r²SCAN gives Pd6Ga2Sb (P-62m) an average partial charge on palladium by Bader partitioning of -0.30 e, an average partial charge on gallium by Bader partitioning of 0.60 e and an average partial charge on antimony by Bader partitioning of 0.61 e.
r²SCAN predicts that Mg2Zr2NiPtZn2 (P-4m2) has an average partial charge on magnesium by Bader partitioning of 1.58 e, an average partial charge on zirconium by Bader partitioning of 1.41 e, an average partial charge on nickel by Bader partitioning of -1.74 e, an average partial charge on platinum by Bader partitioning of -2.38 e and an average partial charge on zinc by Bader partitioning of -0.93 e.
r²SCAN predicts that V4Ir5Zn (P4/mmm) has an average partial charge on vanadium by Bader partitioning of 1.25 e, an average partial charge on iridium by Bader partitioning of -1.10 e and an average partial charge on zinc by Bader partitioning of 0.50 e.
r2SCAN+rVV10 predicts that C12H16FeN6O2S2 (P-1) has an average partial charge on iron by Bader partitioning of 1.42 e, an average partial charge on carbon by Bader partitioning of 0.44 e, an average partial charge on oxygen by Bader partitioning of -1.21 e, an average partial charge on nitrogen by Bader partitioning of -1.33 e, an average partial charge on hydrogen by Bader partitioning of 0.21 e and an average partial charge on sulfur by Bader partitioning of 0.13 e.